DFT (r2SCAN) predicts that Na₆Fe(SO₄)(OH)₆ (#146) has a mass density of 1.88 g cm⁻³, an energy relative to the most stable decomposition products of 161 meV per atom and a cohesive energy Ec of 3.76 eV/atom. DFT (r2SCAN) predicts that Li₃AuO₂ (#72) has a mass density of 6.57 g cm⁻³, an energy relative to the most stable decomposition products of 112 meV per atom and a cohesive energy Ec of 3.78 eV/atom.